With HSE06, we obtain for near-interface Si dangling bond (back bonds: 2 N, 1 O) in Si₄O₅N₂ on Si(001) (1.9 Å into the amorphous Si4O5N2 from interface 1, total charge 0, reaction: Si-H + H2S → Si-SH + H2) (remark: one path at one site in one model; an end point may not be fully relaxed; the products have a lower arrangement; not checked against measurements) an energy of the reaction end point, taking the isolated charge-neutral passivated site plus H₂S(g) as zero of 0.44 eV.